{"formula": "amorphous InGaZnO4 of low density (5.24 g/cm³)", "case": "O atom (bonded to 3 In; to 4 In without the defect; 3.01 Å from the defect) at an O vacancy holding one H (charge -1; as H on metal; the missing O was bonded to 2 In and 1 Ga; nearest metals Ga at 1.8 Å, In at 2.2 Å, In at 2.5 Å, Ga at 3.2 Å and In at 3.5 Å)", "xc": "LAK on r²SCAN geometries", "remark": "such values missed their lab check; a learned potential made the glass; metals trap two of the electrons, and in HSE06 such forms are almost never as stable as charge +1; includes a lasting rearrangement of the glass", "oxygen-17 quadrupolar coupling C_Q [MHz]": 4.98}
{"formula": "amorphous 10:1:1 indium-gallium-zinc oxide", "case": "O atom (bonded to 2 In and 1 Ga; 2.96 Å from the defect) at interstitial H (charge +1; as a hydroxyl; nearest metals In at 2.6 Å, In at 2.6 Å, Ga at 2.7 Å, In at 3.1 Å and Zn at 3.2 Å)", "xc": "DFT (r2SCAN)", "remark": "such values missed their lab check; a learned potential made the glass", "oxygen-17 quadrupolar coupling C_Q [MHz]": 5.18, "electric-field-gradient (EFG) asymmetry η": 0.44}
{"formula": "amorphous indium gallium oxide with an atomic In:Ga ratio of 1:5", "case": "O atom (bonded to 3 Ga; 3.28 Å from the defect) at interstitial H (charge -1; as a hydroxyl; nearest metals Ga at 2.5 Å, In at 2.5 Å, Ga at 2.5 Å, Ga at 2.8 Å and In at 2.9 Å)", "xc": "HSE06 on r²SCAN geometries", "remark": "such values missed their lab check; a learned potential made the glass; metals trap two of the electrons, and in HSE06 such forms are almost never as stable as charge +1", "oxygen-17 quadrupolar coupling C_Q [MHz]": 5.09}
{"formula": "amorphous indium gallium oxide with an atomic In:Ga ratio of 1:1", "case": "O atom (bonded to 2 In and 1 Ga at 1.84 to 2.14 Å) (the lower in coupling of 2 such), defect-free, quenched sample 2", "xc": "LAK on r²SCAN geometries", "remark": "such values missed their lab check; a learned potential made the glass; the sign means little, as η is near 1", "oxygen-17 quadrupolar coupling C_Q [MHz]": -4.37}